Calculated properties

With r2SCAN on HSE06 geometries, we obtain for substitutional N on the C site adjacent to substitutional S on the C site in 4H-SiC [P6₃mc] (4H polytype, charge 0, spin 1/2, on the hexagonal site of C and the quasi-cubic site of C, about Cs symmetry, nucleus: C with 4 Si at 1.89 to 1.90 Å, 3.56 Å from the atom with the most spin) (remark: probably depends on the cell's size; in a test radical the isotropic part was over 25% off the all-electron value) an isotropic ¹³C hyperfine coupling constant of 29.1 MHz and a dipolar ¹³C hyperfine coupling constant T (A∥ = a_iso + 2T) of 0.13 MHz.
Calculations on Li at a substitutional site in C [Fd3̄m] (charge -2, spin 1/2, about C3v symmetry, nucleus: C with 4 C at 1.49 to 1.55 Å, 1.49 Å from the atom with the most spin, mean of 3 alike) with PBEsol on HSE06 geometries yield an isotropic ¹³C hyperfine coupling constant of -8.78 MHz, a dipolar ¹³C hyperfine coupling constant T (A∥ = a_iso + 2T) of 1.27 MHz and a spin density integrated over the atom's Voronoi cell of 0.004 electrons.